{"formula": "Mg₂Pd₃Sc", "sg": "No. 123", "xc": "r2SCAN meta-GGA", "cell volume per atom [Å^3/atom]": 16.5}
{"formula": "GeSi₄Sn", "sg": "No. 156", "case": "at 2 GPa", "xc": "TM", "cell volume per atom [Å^3/atom]": 21.8}
{"formula": "HfSb₂ScTi₂", "sg": "No. 107", "xc": "HSE06 hybrid DFT", "cell volume per atom [Å^3/atom]": 20.3}
{"formula": "Cu₂Sc₃Sn₃", "sg": "No. 189", "xc": "AM05", "cell volume per atom [Å^3/atom]": 19.4}